Mo (Im-3m, cubic), randomly distributed substitutional Ta on Mo sites, 12.0 defects per 100 lattice sites / PBEsol / typical Ta–Ta NN distance 2.95 Å / typical nearest-neighbor distance from Ta to Mo 2.71 Å / typical Mo–Mo NN distance 2.69 Å